Calculated properties

La₃Ga in Pm3̄m | r²SCAN | La 5d partial density of states at the Fermi level per eV per La atom: 1.39 | La 4f partial density of states at the Fermi level per eV per La atom: 0.17 | Ga 4s partial density of states at the Fermi level per eV per Ga atom: 0.009 | Ga 4p partial density of states at the Fermi level per eV per Ga atom: 0.73
TmRh₂Ge₂ in I4/mmm | r²SCAN | atomic volume: 17.1 Å^3/atom